Relaxed structures from a DFT study of Si2Cl6 adsorbed on Si-terminated Mo3Si(110) precovered with 3.0 CO per nm²

They can include metastable forms and reference structures, such as a clean host or a free molecule. Learned potentials proposed many of the starting structures, and made any amorphous part.

A slab (C4Cl6Mo48O4Si26), relaxed in rev-vdW-DF2 with the first 32 atoms held:
88
Lattice="11.9807 0 0 -3.9936 11.2955 0 0 0 25" pbc="T T F"
Si 5.99 0 6
Si 9.984 1.412 6
Si 1.997 2.824 6
Si 5.99 4.236 6
Si -1.997 5.648 6
Si 1.997 7.06 6
Si 5.99 8.472 6
Si -1.997 9.884 6
Mo 0.499 0.706 6.865
Mo 3.494 0.706 6.865
Mo -0.499 3.53 6.865
Mo 8.486 3.53 6.865
Mo 4.493 6.354 6.865
Mo 7.488 6.354 6.865
Mo 0.499 9.178 6.865
Mo 3.494 9.178 6.865
Mo 7.987 0.706 7.729
Mo 5.99 2.118 7.729
Mo 3.994 3.53 7.729
Mo 1.997 4.942 7.729
Mo 0 6.354 7.729
Mo -1.997 7.766 7.729
Mo 7.987 9.178 7.729
Mo 5.99 10.589 7.729
Mo 1.498 2.118 8.594
Mo 10.483 2.118 8.594
Mo 6.489 4.942 8.594
Mo 9.485 4.942 8.594
Mo 2.496 7.766 8.594
Mo 5.491 7.766 8.594
Mo -1.498 10.589 8.594
Mo 1.498 10.589 8.594
Si 11.976 0.006 9.437
Si 3.989 1.406 9.428
Si 7.994 2.819 9.435
Si -0.004 4.231 9.44
Si 3.999 5.644 9.434
Si 7.983 7.054 9.426
Si -0.005 8.476 9.439
Si 3.99 9.88 9.435
Mo 9.431 0.629 10.324
Mo 6.512 0.798 10.316
Mo 5.465 3.428 10.306
Mo 2.585 3.595 10.326
Mo 1.429 6.267 10.312
Mo -1.468 6.464 10.324
Mo -2.575 9.118 10.311
Mo 6.572 9.23 10.313
Mo 1.994 0.711 11.149
Mo 7.989 4.936 11.143
Mo 5.985 6.335 11.149
Mo 3.989 7.752 11.133
Mo 1.982 9.168 11.141
Mo 0.012 2.129 11.155
Mo 9.992 3.543 11.152
Mo -0.014 10.582 11.156
Mo 4.404 10.463 12.03
Mo 0.452 4.879 12.126
Mo 3.568 5.027 12.113
Mo 4.398 1.975 12.245
Mo 8.377 7.622 12.239
Mo -0.445 7.863 12.153
Mo 7.593 2.22 12.266
Mo 7.548 10.718 12.272
Si 1.957 6.993 12.649
Si 6.052 0.046 12.671
Si 9.96 1.376 12.674
Si 2.032 2.897 12.686
Si 5.95 4.143 12.652
Si -1.951 5.701 12.669
Si 6.011 8.542 12.661
Si -2.074 9.817 12.656
C 4.357 1.985 14.267
C 7.607 2.109 14.286
C 8.364 7.567 14.259
C 7.414 10.678 14.29
Cl -0.264 8.203 15.004
Cl 4.026 5.497 15.176
O 4.324 1.97 15.424
O 7.616 2.073 15.443
O 8.341 7.512 15.416
O 7.362 10.663 15.446
Cl 0.12 4.832 15.516
Cl 3.53 8.825 15.588
Si 0.661 6.713 16.149
Si 3.013 6.958 16.241
Cl -0.078 6.992 18.033
Cl 3.586 6.73 18.19

A slab (C4Cl6Mo48O4Si26), relaxed in rev-vdW-DF2 with the first 32 atoms held:
88
Lattice="11.9807 0 0 -3.9936 11.2955 0 0 0 25" pbc="T T F"
Si 5.99 0 6
Si 9.984 1.412 6
Si 1.997 2.824 6
Si 5.99 4.236 6
Si -1.997 5.648 6
Si 1.997 7.06 6
Si 5.99 8.472 6
Si -1.997 9.884 6
Mo 0.499 0.706 6.865
Mo 3.494 0.706 6.865
Mo -0.499 3.53 6.865
Mo 8.486 3.53 6.865
Mo 4.493 6.354 6.865
Mo 7.488 6.354 6.865
Mo 0.499 9.178 6.865
Mo 3.494 9.178 6.865
Mo 7.987 0.706 7.729
Mo 5.99 2.118 7.729
Mo 3.994 3.53 7.729
Mo 1.997 4.942 7.729
Mo 0 6.354 7.729
Mo -1.997 7.766 7.729
Mo 7.987 9.178 7.729
Mo 5.99 10.589 7.729
Mo 1.498 2.118 8.594
Mo 10.483 2.118 8.594
Mo 6.489 4.942 8.594
Mo 9.485 4.942 8.594
Mo 2.496 7.766 8.594
Mo 5.491 7.766 8.594
Mo -1.498 10.589 8.594
Mo 1.498 10.589 8.594
Si -0.002 0.014 9.428
Si 3.996 1.403 9.438
Si 7.984 2.833 9.439
Si 0.002 4.222 9.428
Si 4.004 5.642 9.436
Si 7.977 7.058 9.43
Si 0.01 8.474 9.429
Si 3.983 9.89 9.436
Mo 9.386 0.658 10.315
Mo 6.529 0.781 10.324
Mo 5.452 3.456 10.325
Mo 2.595 3.578 10.315
Mo 1.47 6.245 10.312
Mo -1.432 6.449 10.312
Mo -2.562 9.082 10.312
Mo 6.518 9.287 10.311
Mo 1.987 0.685 11.147
Mo 9.993 3.551 11.147
Mo 3.993 7.766 11.143
Mo 0 2.119 11.156
Mo 8.005 4.974 11.152
Mo 6 6.374 11.159
Mo 1.987 9.158 11.159
Mo -0.018 10.559 11.151
Mo 0.444 4.844 12.063
Mo 8.436 7.712 12.138
Mo -0.448 7.822 12.131
Mo 7.543 10.688 12.061
Mo 4.395 1.965 12.24
Mo 7.586 2.271 12.24
Mo 3.595 5.067 12.271
Mo 4.393 10.465 12.271
Si 6.029 0.053 12.667
Si 9.939 1.334 12.664
Si 2.042 2.902 12.664
Si 5.952 4.183 12.668
Si -1.931 5.716 12.674
Si 1.956 6.992 12.667
Si 6.03 8.541 12.665
Si -2.062 9.817 12.672
C 4.37 1.944 14.261
C 7.608 2.289 14.261
C 3.463 5.083 14.29
C 4.522 10.448 14.29
Cl 7.878 6.939 15.247
Cl 0.149 8.71 15.256
O 4.342 1.915 15.418
O 7.635 2.316 15.418
O 3.409 5.106 15.446
O 4.575 10.424 15.446
Cl -3.461 10.071 16.272
Cl -0.532 5.622 16.369
Si -0.84 7.617 16.701
Si 8.835 8.09 16.673
Cl 8.049 7.606 18.494
Cl -0.091 8.157 18.523

A slab (C4Cl6Mo48O4Si26), relaxed in rev-vdW-DF2 with the first 32 atoms held:
88
Lattice="11.9807 0 0 -3.9936 11.2955 0 0 0 25" pbc="T T F"
Si 5.99 0 6
Si 9.984 1.412 6
Si 1.997 2.824 6
Si 5.99 4.236 6
Si -1.997 5.648 6
Si 1.997 7.06 6
Si 5.99 8.472 6
Si -1.997 9.884 6
Mo 0.499 0.706 6.865
Mo 3.494 0.706 6.865
Mo -0.499 3.53 6.865
Mo 8.486 3.53 6.865
Mo 4.493 6.354 6.865
Mo 7.488 6.354 6.865
Mo 0.499 9.178 6.865
Mo 3.494 9.178 6.865
Mo 7.987 0.706 7.729
Mo 5.99 2.118 7.729
Mo 3.994 3.53 7.729
Mo 1.997 4.942 7.729
Mo 0 6.354 7.729
Mo -1.997 7.766 7.729
Mo 7.987 9.178 7.729
Mo 5.99 10.589 7.729
Mo 1.498 2.118 8.594
Mo 10.483 2.118 8.594
Mo 6.489 4.942 8.594
Mo 9.485 4.942 8.594
Mo 2.496 7.766 8.594
Mo 5.491 7.766 8.594
Mo -1.498 10.589 8.594
Mo 1.498 10.589 8.594
Si -0.002 0.014 9.428
Si 3.996 1.403 9.438
Si 7.984 2.833 9.438
Si 0.002 4.222 9.428
Si 4.003 5.642 9.436
Si 7.977 7.057 9.429
Si 0.01 8.474 9.43
Si 3.983 9.89 9.436
Mo 9.386 0.658 10.315
Mo 6.529 0.78 10.325
Mo 5.451 3.455 10.324
Mo 2.595 3.578 10.315
Mo 1.469 6.245 10.311
Mo -1.431 6.449 10.312
Mo -2.562 9.082 10.312
Mo 6.517 9.287 10.311
Mo 1.987 0.685 11.147
Mo 9.993 3.551 11.147
Mo 3.993 7.766 11.142
Mo 0 2.118 11.156
Mo 8.005 4.973 11.151
Mo 6 6.373 11.158
Mo 1.987 9.158 11.16
Mo -0.018 10.558 11.153
Mo 0.444 4.843 12.061
Mo 8.434 7.71 12.132
Mo -0.45 7.819 12.138
Mo 7.542 10.687 12.062
Mo 4.395 1.965 12.24
Mo 7.586 2.272 12.239
Mo 3.594 5.067 12.271
Mo 4.392 10.465 12.271
Si 6.029 0.053 12.668
Si 9.939 1.334 12.663
Si 2.042 2.902 12.664
Si 5.951 4.183 12.667
Si -1.933 5.715 12.672
Si 1.957 6.991 12.666
Si 6.03 8.54 12.666
Si -2.063 9.816 12.674
C 4.374 1.948 14.261
C 7.611 2.295 14.261
C 3.462 5.084 14.29
C 4.522 10.45 14.29
Cl 7.816 6.841 15.247
Cl 0.097 8.59 15.258
O 4.347 1.921 15.418
O 7.641 2.326 15.417
O 3.407 5.107 15.445
O 4.577 10.428 15.446
Cl -0.588 5.469 16.286
Cl -3.482 9.939 16.334
Si -0.883 7.454 16.68
Si 8.796 7.947 16.69
Cl 8.027 7.431 18.51
Cl -0.106 7.933 18.507

A slab (C4Cl6Mo48O4Si26), relaxed in rev-vdW-DF2 with the first 32 atoms held:
88
Lattice="11.9807 0 0 -3.9936 11.2955 0 0 0 25" pbc="T T F"
Si 5.99 0 6
Si 9.984 1.412 6
Si 1.997 2.824 6
Si 5.99 4.236 6
Si -1.997 5.648 6
Si 1.997 7.06 6
Si 5.99 8.472 6
Si -1.997 9.884 6
Mo 0.499 0.706 6.865
Mo 3.494 0.706 6.865
Mo -0.499 3.53 6.865
Mo 8.486 3.53 6.865
Mo 4.493 6.354 6.865
Mo 7.488 6.354 6.865
Mo 0.499 9.178 6.865
Mo 3.494 9.178 6.865
Mo 7.987 0.706 7.729
Mo 5.99 2.118 7.729
Mo 3.994 3.53 7.729
Mo 1.997 4.942 7.729
Mo 0 6.354 7.729
Mo -1.997 7.766 7.729
Mo 7.987 9.178 7.729
Mo 5.99 10.589 7.729
Mo 1.498 2.118 8.594
Mo 10.483 2.118 8.594
Mo 6.489 4.942 8.594
Mo 9.485 4.942 8.594
Mo 2.496 7.766 8.594
Mo 5.491 7.766 8.594
Mo -1.498 10.589 8.594
Mo 1.498 10.589 8.594
Si -0.002 0.014 9.428
Si 3.997 1.403 9.438
Si 7.984 2.833 9.439
Si 0.002 4.222 9.428
Si 4.004 5.642 9.436
Si 7.978 7.058 9.43
Si 0.01 8.474 9.429
Si 3.984 9.89 9.436
Mo 9.385 0.659 10.314
Mo 6.529 0.782 10.324
Mo 5.452 3.455 10.325
Mo 2.596 3.577 10.314
Mo 1.469 6.245 10.311
Mo -1.432 6.451 10.314
Mo -2.562 9.081 10.314
Mo 6.518 9.286 10.311
Mo 1.988 0.686 11.146
Mo 9.994 3.552 11.147
Mo 3.994 7.766 11.141
Mo 0 2.119 11.156
Mo 8.006 4.974 11.153
Mo 6.001 6.373 11.159
Mo 1.987 9.159 11.158
Mo -0.018 10.559 11.15
Mo 0.444 4.843 12.061
Mo 8.439 7.713 12.147
Mo -0.449 7.822 12.136
Mo 7.545 10.691 12.058
Mo 4.395 1.964 12.24
Mo 7.586 2.272 12.24
Mo 3.597 5.066 12.269
Mo 4.391 10.466 12.269
Si 6.028 0.052 12.667
Si 9.939 1.334 12.664
Si 2.042 2.902 12.664
Si 5.954 4.184 12.668
Si -1.931 5.715 12.675
Si 1.96 6.99 12.664
Si 6.027 8.543 12.663
Si -2.06 9.82 12.673
C 4.374 1.939 14.261
C 7.61 2.297 14.262
C 3.481 5.078 14.289
C 4.507 10.453 14.289
Cl 7.823 7.188 15.265
Cl 0.27 8.535 15.264
O 4.348 1.907 15.418
O 7.639 2.33 15.418
O 3.438 5.1 15.445
O 4.55 10.432 15.445
Cl -2.254 10.524 16.227
Cl -1.633 5.242 16.316
Si 9.306 6.964 16.689
Si -1.218 8.814 16.668
Cl 8.405 6.863 18.519
Cl -0.339 8.979 18.502

A slab (C4Cl6Mo48O4Si26), relaxed in rev-vdW-DF2 with the first 32 atoms held:
88
Lattice="11.9807 0 0 -3.9936 11.2955 0 0 0 25" pbc="T T F"
Si 5.99 0 6
Si 9.984 1.412 6
Si 1.997 2.824 6
Si 5.99 4.236 6
Si -1.997 5.648 6
Si 1.997 7.06 6
Si 5.99 8.472 6
Si -1.997 9.884 6
Mo 0.499 0.706 6.865
Mo 3.494 0.706 6.865
Mo -0.499 3.53 6.865
Mo 8.486 3.53 6.865
Mo 4.493 6.354 6.865
Mo 7.488 6.354 6.865
Mo 0.499 9.178 6.865
Mo 3.494 9.178 6.865
Mo 7.987 0.706 7.729
Mo 5.99 2.118 7.729
Mo 3.994 3.53 7.729
Mo 1.997 4.942 7.729
Mo 0 6.354 7.729
Mo -1.997 7.766 7.729
Mo 7.987 9.178 7.729
Mo 5.99 10.589 7.729
Mo 1.498 2.118 8.594
Mo 10.483 2.118 8.594
Mo 6.489 4.942 8.594
Mo 9.485 4.942 8.594
Mo 2.496 7.766 8.594
Mo 5.491 7.766 8.594
Mo -1.498 10.589 8.594
Mo 1.498 10.589 8.594
Si -0.002 0.014 9.428
Si 3.997 1.403 9.438
Si 7.984 2.833 9.438
Si 0.002 4.222 9.428
Si 4.004 5.641 9.436
Si 7.978 7.058 9.43
Si 0.009 8.474 9.43
Si 3.984 9.89 9.436
Mo 9.385 0.659 10.314
Mo 6.529 0.781 10.325
Mo 5.452 3.455 10.325
Mo 2.596 3.577 10.314
Mo 1.469 6.245 10.311
Mo -1.432 6.451 10.314
Mo -2.562 9.081 10.314
Mo 6.518 9.287 10.311
Mo 1.987 0.685 11.147
Mo 9.994 3.551 11.147
Mo 3.994 7.766 11.141
Mo 0 2.118 11.155
Mo 8.005 4.974 11.152
Mo 6.001 6.373 11.158
Mo 1.986 9.158 11.158
Mo -0.018 10.558 11.152
Mo 0.443 4.842 12.059
Mo 8.437 7.711 12.142
Mo -0.45 7.82 12.141
Mo 7.544 10.69 12.059
Mo 4.395 1.964 12.24
Mo 7.586 2.272 12.24
Mo 3.596 5.065 12.269
Mo 4.391 10.466 12.269
Si 6.028 0.052 12.667
Si 9.939 1.334 12.664
Si 2.042 2.902 12.664
Si 5.953 4.184 12.667
Si -1.932 5.714 12.674
Si 1.961 6.989 12.664
Si 6.026 8.542 12.664
Si -2.061 9.818 12.674
C 4.372 1.936 14.262
C 7.61 2.3 14.262
C 3.48 5.077 14.289
C 4.507 10.455 14.289
Cl 7.775 7.109 15.263
Cl 0.224 8.441 15.265
O 4.344 1.903 15.418
O 7.638 2.335 15.418
O 3.436 5.097 15.445
O 4.55 10.435 15.445
Cl -1.691 5.132 16.277
Cl -2.293 10.419 16.273
Si 9.258 6.854 16.681
Si -1.26 8.699 16.68
Cl 8.363 6.726 18.512
Cl -0.369 8.83 18.513

A slab (C4Cl6Mo48O4Si26), relaxed in rev-vdW-DF2 with the first 32 atoms held:
88
Lattice="11.9807 0 0 -3.9936 11.2955 0 0 0 25" pbc="T T F"
Si 5.99 0 6
Si 9.984 1.412 6
Si 1.997 2.824 6
Si 5.99 4.236 6
Si -1.997 5.648 6
Si 1.997 7.06 6
Si 5.99 8.472 6
Si -1.997 9.884 6
Mo 0.499 0.706 6.865
Mo 3.494 0.706 6.865
Mo -0.499 3.53 6.865
Mo 8.486 3.53 6.865
Mo 4.493 6.354 6.865
Mo 7.488 6.354 6.865
Mo 0.499 9.178 6.865
Mo 3.494 9.178 6.865
Mo 7.987 0.706 7.729
Mo 5.99 2.118 7.729
Mo 3.994 3.53 7.729
Mo 1.997 4.942 7.729
Mo 0 6.354 7.729
Mo -1.997 7.766 7.729
Mo 7.987 9.178 7.729
Mo 5.99 10.589 7.729
Mo 1.498 2.118 8.594
Mo 10.483 2.118 8.594
Mo 6.489 4.942 8.594
Mo 9.485 4.942 8.594
Mo 2.496 7.766 8.594
Mo 5.491 7.766 8.594
Mo -1.498 10.589 8.594
Mo 1.498 10.589 8.594
Si 0.003 0.01 9.423
Si 3.994 1.417 9.444
Si 7.986 2.838 9.432
Si 0.007 4.23 9.436
Si 4 5.653 9.431
Si 7.983 7.051 9.439
Si 0.013 8.472 9.431
Si 3.987 9.89 9.434
Mo 9.418 0.625 10.308
Mo 6.532 0.789 10.325
Mo 5.403 3.483 10.318
Mo 2.548 3.596 10.323
Mo 1.48 6.247 10.311
Mo -1.407 6.415 10.316
Mo -2.56 9.08 10.306
Mo 6.524 9.279 10.313
Mo 9.989 3.531 11.145
Mo 4.003 7.784 11.146
Mo -0.009 10.58 11.142
Mo 1.991 0.691 11.15
Mo -0.006 2.109 11.155
Mo 7.995 4.959 11.159
Mo 6.005 6.38 11.157
Mo 1.998 9.174 11.157
Mo 7.564 2.238 12.038
Mo 8.453 7.719 12.14
Mo -0.435 7.85 12.081
Mo 7.546 10.675 12.069
Mo 3.602 5.088 12.23
Mo 4.41 1.987 12.277
Mo 0.411 4.804 12.261
Mo 4.396 10.48 12.286
Si 6.017 0.045 12.68
Si 9.919 1.341 12.666
Si 2.048 2.881 12.672
Si 5.959 4.159 12.671
Si -1.953 5.723 12.678
Si 1.939 6.992 12.658
Si 6.038 8.543 12.677
Si -2.037 9.82 12.656
C 4.503 1.984 14.298
C 0.368 4.92 14.281
C 3.626 5.135 14.252
C 4.482 10.552 14.309
O 0.339 4.969 15.437
O 3.652 5.179 15.408
Cl 0.16 9 15.383
O 4.528 1.966 15.455
Cl 8.134 7.461 15.487
O 4.521 10.563 15.465
Cl -3.781 10.841 15.633
Si 8.688 9.099 16.616
Si -0.994 9.019 17.09
Cl -0.632 7.315 18.155
Cl -0.522 10.681 18.179
Cl 7.668 9.037 18.385
